First-principles data

Crystal	Symmetry	System	Method	E_vac − EF [eV]
RbN2	Immm	(10-1) surface	r2SCAN	1.31
tetragonal RhSr₂O₄	I4/mmm	(0 0 1)-oriented surface	r2SCAN	3.17
rhombohedral Zr₅Ga₂N₃	R3̄m	(011̄8)-oriented surface	r2SCAN	3.17
tetragonal Ir₂Ti₂La	I4/mmm	(0 0 1)-oriented surface	r2SCAN	2.80
alpha-Nb₂C	Pnma	(1 0 0)-oriented surface	r2SCAN	3.35
TiCrAs	P-62m	(10-11) surface	r2SCAN	3.56
KNi2S2	I4/mmm	(105) surface	r2SCAN	3.31
monoclinic Ga₃Pt₈Nd₃	C2/m	(2 0 1̄)-oriented surface	r2SCAN	4.37